DFT results

We ran r²SCAN on H_O (one H on an O site) in amorphous In2O3 (charge +1, with H bonded to In at 1.94 Å, In at 2.03 Å, and 2.48 Å from the nearest O) (remark: a learned potential made the glass; this method's wavenumbers just missed their lab check) and found that its highest harmonic wavenumber of H is 1323 cm-1 and its Bader charge of H is -0.49 e.
When the reaction AlClF* → AlCl* + F* on Al-terminated Al3Ta(110) is calculated with rev-vdW-DF2 (remark: this method missed its lab check), the activation barrier from the adsorbed reactant is 0.66 eV.
When interstitial H in amorphous In-Zn oxide (In:Zn = 1:3) (153-atom sample no. 5) is calculated with DD-PBE0 + transition-state theory with r2SCAN prefactors (remark: a learned potential made the glass; the activation energy is too high, to judge by measurements; the highest saddle's energy is only estimated), the log10 of the defect's diffusivity in cm²/s (charge +1, at 100 °C) is -19.6, the log10 of the defect's diffusivity in cm²/s (charge +1, at 200 °C) is -15.8, the log10 of the defect's diffusivity in cm²/s (charge +1, at 300 °C) is -13.3 and the log10 of the defect's diffusivity in cm²/s (charge +1, at 400 °C) is -11.6.
When a nearest-neighbor O_i–O_i pair in β-Si3N4 (in its lowest form at each charge) is calculated with HSE06 (remark: not checked against measurements), the change in formation energy at a hydrostatic volume change of -1.5% (charge 0) is 302 meV, the change in formation energy at a hydrostatic volume change of +1.5% (charge 0) is -309 meV, the change in formation energy at -2% biaxial strain in the (001) plane (charge 0) is 500 meV, the change in formation energy at +2% biaxial strain in the (001) plane (charge 0) is -592 meV, the change in formation energy at -1% strain under uniaxial stress along [100] in the most favourable orientation (charge 0) is 12 meV and the change in formation energy at +1% strain under uniaxial stress along [100] in the most favourable orientation (charge 0) is -115 meV.
When the reaction O-H* + O-Sn(NMe2)3* → (O)2Sn(NMe2)2* + HNMe2 (later ligand exchange; following O-H* + Sn(NMe2)4 → O-Sn(NMe2)3* + HNMe2; the grafted Sn is bonded to one O and one OH of the surface) on hydroxylated rutile SnO2(110), with 4.7 terminal OH and 4.7 bridging OH per nm² (1.29 nm² cell) is calculated with r2SCAN+rVV10 (remark: this method missed its lab check on barriers; a lower path may exist; sensitive to the slab's thickness), the activation barrier is 0.34 eV.
When a freestanding [111]-oriented nanowire, 1.73 nm in diameter, of Nb (space group Im-3m) (37 atoms per repeat, in a competing spin state with moments of up to 0.24 μB that sum to 0.18 μB) is calculated with r²SCAN (remark: magnetic here, unlike the bulk, perhaps spuriously; functionals differ widely on its moments; its moments gain little, and may vanish with more k-points), the relative energy per 37-atom cell (above its spin state with moments of up to 0.14 μB that sum to 0.02 μB) is -0.001 eV.
We ran RPBE//rev-vdW-DF2 on the reaction Ru(PhEt)* → Ru* + PhEt* on Ru(0001) (PhEt: ethylbenzene) (remark: DFT didn't follow the whole path) and found that its activation barrier from the adsorbed reactant is 1.49 eV.
When interstitial O in a non-crystalline In-Ga-Zn mixed oxide (In:Ga:Zn = 10:1:1 by moles of metal) (charge 0, as a peroxide ion, with O bonded to Ga at 1.86 Å, In at 2.40 Å, and O bonded to Zn at 2.19 Å, In at 2.20 Å, In at 2.22 Å) is calculated with r²SCAN (remark: a learned potential made the glass), the O-O bond length is 1.486 Å, the highest harmonic wavenumber of the defect's atoms, with the host held is 886 cm-1 and the mean Bader charge of that O is -0.72 e.